Calculated properties

With r2SCAN meta-GGA, we obtain for defect chalcopyrite cadmium thiogallate in I4̄, No. 82 (remark: doubtful: two programs disagree under PBEsol) a c-axis length of 10.20 Å. Measurements on CdGa2S4 (I-4) find a = 5.577, c = 10.08 Å (thiogallate).
With r2SCAN meta-GGA, we obtain for Mg₃ZnGa₂Al₃ in P6̄2m, No. 189 (remark: doubtful: two programs disagree under PBEsol) a c-axis length of 4.003 Å.
Calculations on Cs₂PoBrCl₅ in I4mm, No. 107 (biaxial ε∥ = +2%, (100) plane) with r2SCAN meta-GGA yield a c-axis length of 10.90 Å, a density ρ of 3.799 g cm⁻³, a mean NN distance of 2.890 Å, a d_min(Cl–first shell) of 2.615 Å, a first-shell Cl bond distance (max.) of 2.621 Å and a strain component in the direction normal to (100) of -1.072 %.
Calculations on CuCd₂GaSe₄ in I4̄, No. 82 (biaxial ε∥ = -3.6%, (110) plane) with HSE06 hybrid DFT yield a c-axis length of 11.24 Å, a density ρ of 5.745 g cm⁻³, a mean NN distance of 2.456 Å, a d_min(Ga–first shell) of 2.395 Å, a first-shell Ga bond distance (max.) of 2.417 Å and a strain component in the direction normal to (110) of 3.304 %.
With HSE06 hybrid DFT, we obtain for NaMnCl3 in R-3 (+1.5% biaxial strain in the (11-20) plane) a c-axis length of 19.03 Å, a density ρ of 2.531 g cm⁻³, a mean NN distance of 2.581 Å, a d_min(Cl–first shell) of 2.523 Å, a first-shell Cl bond distance (max.) of 2.969 Å and a strain component in the direction normal to (112̄0) of -1.284 %. Experiment gives unstrained NaMnCl3 (ilmenite type, R-3) a = 6.591, c = 18.627 Å (single crystal, single-crystal X-ray diffraction) and a density of 2.62 g/cm³ (293 K, immersion in toluene).
Calculations on Al₅C₃N in P6₃mc, No. 186 (biaxial ε∥ = -1.5%, (101̄0) plane) with r2SCAN meta-GGA yield a c-axis length of 21.36 Å, a density ρ of 3.091 g cm⁻³, a mean NN distance of 1.906 Å, a d_min(Al–first shell) of 1.823 Å, a first-shell Al bond distance (max.) of 2.099 Å and a strain component in the direction normal to (101̄0) of 0.796 %. In the lab, unstrained Al5C3N (P63mc) shows a density of 3.039 g/cm³ (X-ray density, X-ray diffraction). In the lab, unstrained Al5C3N (hexagonal, P63mc) shows a = 3.287, c = 21.59 Å.
Calculations on Zr2CS MAX phase in P63/mmc (-1.5% biaxial strain in the (10-10) plane) with r2SCAN meta-GGA yield a c-axis length of 12.02 Å, a density ρ of 6.186 g cm⁻³, a mean NN distance of 2.396 Å, a d_min(Zr–first shell) of 2.307 Å, a first-shell Zr bond distance (max.) of 2.334 Å and a strain component in the direction normal to (101̄0) of 1.014 %. Experiment gives unstrained Zr2CS (P63/mmc) a density of 6.2 g/cm³. Experiment gives unstrained Zr2CS (hexagonal, P63/mmc) a = 3.4, c = 12.11 Å.
With r2SCAN meta-GGA, we obtain for RbHgScF₆ in P312, No. 149 (uniaxial strain ∥ [112̄0]: -1.2%) (remark: doubtful: two programs disagree under PBEsol) a c-axis length of 5.748 Å.